Simulation summary

BiCo2O6 (P-31m), (2-1-12) slab by r2SCAN meta-GGA => E_surf 0.97 J/m²
LaYO3 (Ibca), (1 1 1) slab by r2SCAN meta-GGA => E_surf 0.84 J/m²
wurtzite MgSe, (10-10) slab by r2SCAN meta-GGA => E_surf 0.50 J/m²
Li2Sn(OH)6 (P21/c), (0 1 0) slab by r2SCAN meta-GGA => E_surf 0.40 J/m²
half-Heusler ZrRhBi, (1 0 0) slab by r2SCAN meta-GGA (remark: may be polar) => E_surf 1.73 J/m²
Hf7ZrO16 (P-1), (1 -3 1) slab by r2SCAN meta-GGA => E_surf 1.45 J/m²
Zr2Ru5Si3 (Cmc21), (081) surface by r2SCAN meta-GGA => E_surf 2.42 J/m²
L10 NiPt (P4/mmm), (1 0 1) slab by r2SCAN meta-GGA => E_surf 1.77 J/m²
HCl (Cmc21), (3 1 0) slab by r2SCAN+rVV10 => E_surf 0.10 J/m²
Cs3NaPb4 (Cmcm), (0 2 1) slab, alternative termination by r2SCAN meta-GGA (remark: may be polar) => E_surf 0.19 J/m²
BaThN2 (R-3m), (10-14) surface by r2SCAN meta-GGA => E_surf 0.52 J/m²
CeHf7O16 (P1), (0 1 0) slab by r2SCAN meta-GGA => E_surf 1.30 J/m²